## Pt5Ge2 [C2/c]
DFT-r2SCAN results
electronic density of states at the Fermi level N(E_F): 0.39 per eV per atom

## Sc6IrZn3 [P21/m]
DFT-r2SCAN results
average net Bader charge per Sc atom: 1.36 e
average net Bader charge per Ir atom: -2.90 e
average net Bader charge per Zn atom: -1.74 e

## Mn5Sb4 [P-6m2]
DFT-r2SCAN results
ħω_p: 3.63 eV
RMS Fermi velocity: 4.13 ×10⁵ m/s
product of resistivity and mean free path: 19.6 ×10⁻¹⁶ Ω m²
minimum unscreened plasma frequency: 3.17 eV
largest principal plasma frequency: 3.83 eV
ρ_0λ along the best axis: 17.2 ×10⁻¹⁶ Ω m²

## AcCd3P3 [P63/mmc]
r²SCAN+rVV10 shifted to the HSE06 gap results
calculated absorption onset energy minus bandgap: 0.54 eV
absorption threshold for vertical transitions at α = 10 μm⁻¹: 2.38 eV
coefficient of direct absorption for 589 nm light: 4.9 per μm
ideal solar conversion efficiency of a 0.5 micron thick PV cell without phonon-assisted absorption: 19.5 %

## CaYNiSe3 [C2/m]
DFT-r2SCAN results
maximum sphere-projected spin moment: 0.84 Bohr magnetons

## U2Co3BeSi4 [P-4m2]
DFT-r2SCAN results
calculated band-gap energy: 0.00 eV

## Zr3PdPt2ZnIn2 [Amm2]
DFT-r2SCAN results
shear modulus μ: 64.7 GPa
E: 169 GPa
Poisson ratio (ν): 0.31
calculated density: 10.5 g cm⁻³
bulk modulus (K): 144 GPa
universal anisotropy index A^U: 0.27

## CaCu5-type EuCu5
DFT-r2SCAN results
L*: 82
a* value: 1
CIELAB yellow-blue coordinate b*: 5
chroma in the CIE L*a*b* colour space: 5

## La4AgIn [P4/mmm]
DFT-r2SCAN results
V/N: 32.8 A^3/atom

## ZrVP [Pnma]
DFT-r2SCAN results
unscreened Drude plasma frequency ħω_p: 2.77 eV
minimum unscreened ħω_p over polarizations: 2.62 eV
lowest plasmon energy: 20.14 eV
solar energy absorption of an opaque layer: 43 %
VLT (10 nm film): 23 %
width of the hyperbolic region: 0.00 eV

## Cs2Cu3CrF12 [R-3m]
r²SCAN+U results
chromium site moment: 2.32 Bohr magnetons

## C13H14Cl2N4OZn [P2/c]
r²SCAN+rVV10 results
ratio of bulk to shear moduli (K/G): 2.56
longitudinal wave velocity: 3.52 km/s
transverse elastic wave velocity v_t: 1.78 km/s
average speed of sound: 2.00 km/s
Θ_D: 276 K
lower limit of lattice thermal conductivity: 0.85 W m⁻¹ K⁻¹

## La3SnO [Cmmm]
r²SCAN+rVV10 results
average net Bader charge per La atom: 1.07 e
average net Bader charge per Sn atom: -1.77 e
average net Bader charge per O atom: -1.45 e

## Ti2Pd2Au [Cmcm]
DFT-r2SCAN results
reflectivity for light of wavelength 450 nm: 47 %
reflectivity for light of wavelength 550 nm: 48 %
reflectivity for light of wavelength 633 nm: 49 %
reflectivity for light of wavelength 650 nm: 49 %

## Cs2CuBr2Cl2 [Cmce]
r²SCAN+U+rVV10 results
magnitude of the Cu quadrupole coupling constant: 55.1 MHz
frequency of the uppermost Cu NQR line: 27.6 MHz
electric field gradient (EFG) V_zz at bromine nuclei: 26.1 ×10²¹ V/m²
Br quadrupolar asymmetry parameter η_Q: 0.19
magnitude of the Br quadrupole coupling constant: 195 MHz
frequency of the uppermost Br NQR line: 98.0 MHz

## Mn2NiGaC [P4/mmm]
DFT-r2SCAN results
V/N: 11.7 A^3/atom

## WRh2Pt [I4/mmm]
DFT-r2SCAN results
V/N: 14.5 A^3/atom

## GaHfF5 [C2/c]
DFT-r2SCAN results
splitting of the top two valence bands: 0.57 eV

## MgIrAl5 [P4/mmm]
DFT-r2SCAN results
ħω_p: 4.84 eV
RMS Fermi velocity: 7.23 ×10⁵ m/s
product of resistivity and mean free path: 16.6 ×10⁻¹⁶ Ω m²
minimum unscreened plasma frequency: 4.74 eV
largest principal plasma frequency: 5.04 eV
ρ_0λ along the best axis: 14.5 ×10⁻¹⁶ Ω m²

## CdSnSBr2 [Cmcm]
r²SCAN+rVV10 results
Cd 4d PDOS per atom integrated over occupied states: 10
Cd 4d-band center vs. VBM (occupied states): -7.93 eV
Sn 5s PDOS per atom integrated over occupied states: 1.9
Sn 5s-band center vs. VBM (occupied states): -4.81 eV
Sn 5p PDOS per atom integrated over occupied states: 1.6
S 3p PDOS per atom integrated over occupied states: 4.8

## PrNdCl6 [P-6]
r²SCAN+rVV10 results
V/N: 25.4 A^3/atom

## SrMg2Al9 [R-3m]
DFT-r2SCAN results
width of the hyperbolic region: 0.00 eV
mean interband ε″ (800–2500 nm): 76

## HfTiMoPt [F-43m]
DFT-r2SCAN results
absorption cross section per unit volume of a small sphere in water from 400 to 700 nm: 9.1 μm²/μm³
absorption cross section per unit volume of a small sphere in water from 700 to 1350 nm: 3.3 μm²/μm³

## CaAu2ZnAl2 [P-3m1]
DFT-r2SCAN results
unscreened Drude plasma frequency ħω_p: 6.18 eV
minimum unscreened ħω_p over polarizations: 2.95 eV
lowest plasmon energy: 12.96 eV
localised surface plasmon Q factor (−ε_1/ε_2) for 633 nm light: 0.08
solar energy absorption of an opaque layer: 33 %
VLT (10 nm film): 20 %